Simulation summary

initially bare hexagonal La2O3(0001), after adsorbing 11.6 HBr per nm², 1.20 nm² cell by r2SCAN+rVV10 (remark: a rebuilt layer, which a real surface needn't reach; from a provisional projection) => mean ICOHP of the intact back bonds to La before the modification (surface O bonded to 1 H of the added atoms) -2.07 eV, mean ICOHP of the intact back bonds to La after the modification (surface O bonded to 1 H of the added atoms) -2.91 eV